First-principles data

An As atom (bonded to 3 C, and to Cu of the surface) of intact adsorbed AsMe3 on pristine Cu(111) (at a coverage of 1.14/nm²) was studied in r2SCAN ΔSCF on r2SCAN+rVV10 geometries (remark: its lab check passed, but had no case like this; its calibration, in a metal, may not carry over), where its As 3d5/2 core-level binding energy (CLBE, Fermi-level reference, aligned to one measured peak) equals 42.49 eV.